Crystal & Symmetry & Method & Result \\
\hline
CuAu2In4 & R-3m & TM & formation enthalpy -0.1 eV atom⁻¹ \\
Cd3Al2Te6 & R3 & DFT (r2SCAN) & me* 0.17 m0 \\